We ran r²SCAN+rVV10 on La3Sb (space group Pm-3m) and found that its CIELAB lightness L* is 84, its color coordinate a* is -2, its color parameter b* is 21 and its C*_ab is 21.
When CaRu2As2 (space group I4/mmm, No. 139) is calculated with r2SCAN (remark: metallic, and in good metals electrons carry most of the heat), the electronic heat conductivity λ_e at 300 K by the Wiedemann–Franz–Lorenz law is 33 W m⁻¹ K⁻¹, the ratio of bulk modulus to shear modulus is 1.78, the longitudinal elastic wave velocity (v_l) is 5.03 km/s, the sound velocity v_T (shear mode) is 2.85 km/s, the Debye velocity is 3.17 km/s, the Debye temperature is 360 K and the amorphous limit of the lattice thermal conductivity is 0.87 W m⁻¹ K⁻¹.
We ran r2SCAN on TiNbSi (space group Pnma, No. 62) and found that its interband ε_2 at 0.5 eV is 66, its interband ε_2 at 0.75 eV is 55, its interband ε_2 at 1 eV is 36, its interband ε_2 at 1.25 eV is 32, its interband ε_2 at 1.5 eV is 29 and its interband ε_2 at 2 eV is 23.
We ran r2SCAN on YCuAuGa2 (space group P4/nmm, No. 129) and found that its elastic constant C11 is 160 GPa, its elastic constant C12 is 63.2 GPa, its elastic constant C13 is 92.3 GPa, its elastic constant C33 is 150 GPa, its elastic constant C44 is 50.1 GPa and its elastic constant C66 is 33.3 GPa.
We ran r2SCAN on YCoIr (space group Imma, No. 74) and found that its D(E_F) with spin-orbit interaction is 0.61 per eV per atom and its cohesive energy E_c including the spin-orbit interaction is 5.60 eV per atom.
When Sc4InGaO (space group Cmcm, No. 63) is calculated with r2SCAN, the 3d orbital population per Sc atom (occupied states) is 1.7, the barycentre of the filled part of the Sc 3d band referenced to the Fermi energy is -2.10 eV, the 5s orbital population per In atom (occupied states) is 1.3, the barycentre of the filled part of the In 5s band referenced to the Fermi energy is -6.00 eV, the 5p orbital population per In atom (occupied states) is 2.8 and the barycentre of the filled part of the In 5p band referenced to the Fermi energy is -1.81 eV.
When Tl2MnSb2S6 (space group C2/m) is calculated with r²SCAN+rVV10, the average Bader volume per Tl atom is 29.3 Å³, the average Bader volume per Mn atom is 10.6 Å³, the average Bader volume per Sb atom is 18.2 Å³ and the average Bader volume per S atom is 26.8 Å³.
We ran r²SCAN+U on CsUI6 (space group R-3, No. 148) and found that its energy offset ΔE to the next same-spin valence band is 0.00 eV.
We ran HSE06 on RbPb3Br7 (space group C2/m, No. 12) and found that its theoretical minimum direct energy gap is 3.46 eV, its theoretical band gap including spin-orbit coupling is 2.84 eV and its theoretical direct gap E_g,dir with spin-orbit coupling included is 2.88 eV.
We ran r2SCAN on MoRu2Zn (space group P4/mmm) and found that its unscreened plasma frequency is 4.87 eV, its √⟨v_F²⟩ is 4.49 ×10⁵ m/s, its bulk resistivity × electron mean free path is 10.4 ×10⁻¹⁶ Ω m², its lowest Drude plasma frequency is 2.64 eV, its largest principal plasma frequency is 5.67 eV and its resistivity–mean free path product along the best axis is 7.77 ×10⁻¹⁶ Ω m².
We ran r2SCAN on CeNiC2 (space group Amm2, No. 38) and found that its ρλ product along the least favorable axis is 39.8 ×10⁻¹⁶ Ω m².
When Sc3NiAl3Sn2 (space group P-62m, No. 189) is calculated with r2SCAN, the real part of the dielectric constant at a wavelength of 633 nm is 3.0 and the imaginary relative permittivity (2nk) at 633 nm is 18.
We ran r²SCAN+U on spiroffite (Mn2Te3O8) and found that its dE_g/dP is -107 meV/GPa, its theoretical V(dE_g/dV) is 4.64 eV, its logarithmic derivative of the magnetic moment with respect to volume is 0.06 and its bulk modulus of elasticity is 43.5 GPa.
When CaLaPd4Sn2 (space group P-6m2, No. 187) is calculated with r2SCAN, the volume-specific absorption cross-section σ_abs/V of a small sphere in H₂O (400–700 nm) is 26 μm²/μm³ and the volume-specific absorption cross-section σ_abs/V of a small sphere in H₂O (700–1350 nm) is 8.2 μm²/μm³.
We ran r2SCAN on KRhVS3 (space group P2_1/m, No. 11) and found that its theoretical bandgap is 0.36 eV.
When La12Ru6Bi (space group Im-3, No. 204) is calculated with r2SCAN, the distance between the nearest lanthanum and ruthenium atoms is 2.63 angstrom and the distance between the nearest lanthanum and bismuth atoms is 3.82 angstrom.